According to r2SCAN+rVV10, KBSe4 [C2/c] has a V/N of 27.4 Å³ per atom.

According to DFT-r2SCAN, Sr3Pd4Sn2As2 [P-3m1] has an optical dielectric constant (real part, 633 nm) of -5.1 and an ε″(633 nm) of 9.2.

At the DFT-r2SCAN level, ordered K0.4Li0.6F [No. 38] shows a conduction-band density-of-states effective mass of 0.74 mₑ, a CB effective density of states at 300 K of 1.6e+19 per cm³, an energy distance from the lowest conduction band to the next of 1.32 eV, an effective hole mass of 9.2 mₑ, a hole DOS mass mdh of 15 mₑ and an effective density of states in the valence band at 300 K of 1.5e+21 per cm³.

According to DFT-r2SCAN, La5Ni2Ge5 [No. 12] has a reflectance at 450 nm of 46 %, a reflectance at 550 nm of 47 %, a reflectance at 633 nm of 47 % and a reflectance at 650 nm of 47 %.